Formula	Space group	System	Theory	Remark	Result
scandium(III) selenide	#12	-	DFT (PBEsol)	-	cell volume per atom 23 Å3/atom
La₂Co₄SiGe₃	#38	-	DFT (PBEsol)	doubtful: it relaxed to a cell whose proportions differ from the given one's by over 8%	near-Fermi-level density of states (DOS, window half-width ≈ 0.4 eV) 0.845 states/eV per atom; GH 69.65 GPa; Hill Young's modulus EH 176.2 GPa; highest Gamma-point phonon wavenumber of the calculated cell 377.2 1/cm; ΔE_mix vs. I4/mmm LaCo₂Ge₂ and I4/mmm LaCo₂Si₂ -1.254 meV atom⁻¹; Poisson's ratio (Voigt–Reuss–Hill average) 0.265
Cu₂TiAs₂	#164	-	r2SCAN meta-GGA	-	cell volume per atom 16 Å3/atom
CrFe₄Co	#216	-	HSEsol	-	near-Fermi-level density of states (DOS, window half-width ≈ 0.2 eV) 0.675 states/eV per atom; spin polarization around the Fermi energy -61.14 %; maximum site-projected spin moment 3.396 Bohr magnetons
NaAg₂Cl₃	#71	-	GAM	-	harmonic average of the effective mass of holes over crystal directions 1.581 m_e
Ga₂Al₃Sb₅	#160	external pressure of 4 GPa	DFT (PBEsol)	-	theoretical band-gap energy 0.8 eV
K₄SSe	#123	-	DFT (PBEsol)	doubtful	harmonic average of the effective mass of holes over crystal directions 2.821 m_e
rock-salt ZrN	Fm-3m	+3% biaxial strain in the (111) plane, other dimensions held	r²SCAN+D3(BJ)	-	basal-plane ρλ 6.966 10⁻¹⁶ Ω m²; ρ0 × λ (∥ c) 7.029 10⁻¹⁶ Ω m²; energy relative to the unstrained structure 38.56 meV atom⁻¹; average in-plane normal stress (+ tensile, − compressive) 16.25 GPa
InGa₃BNP₄	#8	-	HSE06 hybrid DFT	-	cell volume per atom 17 Å3/atom
MoRu₃Si₂	#123	-	PET-OMat-S (machine-learned potential)	-	cell volume per atom 13 Å3/atom
ScV3O4Cl4	Fmm2	-	HSE06+D3(BJ)	doubtful: it includes the strain energy of another functional's geometry	ΔE_mix vs. Pmmn ScOCl and Pmmn VOCl 6.179 meV atom⁻¹
Na₂MnSnBr₆	#146	-	DFT (PBEsol)	-	maximum site-projected spin moment 4.436 Bohr magnetons